Computed values

| formula | case | theory | electron affinity [eV] |
|---|---|---|---|
| ZrPtS₄ | 2D sheet, uniaxial Δa/a_0 = +1.6%, with a the shortest lattice vector | PBEsol | 5.33 |
| GeS | 2D sheet | PBE | 3.22 |